Computed values

GGA-PBEsol predicts that substitutional Pt in cubic C [Fd-3m] (q = +2) (remark: from a small supercell, whose images affect the defect strongly) has a Pt–C distance to the 4 nearest C neighbors of 1.85 Å and a Pt–C stretching force constant for the 4 nearest C neighbors of 29.6 eV/Å². r²SCAN gives Pt replacing Si in 3C-SiC (q = +2) a Pt–C distance to the 4 nearest C neighbors of 2.01 Å and a Pt–C stretching force constant for the 4 nearest C neighbors of 9.0 eV/Å².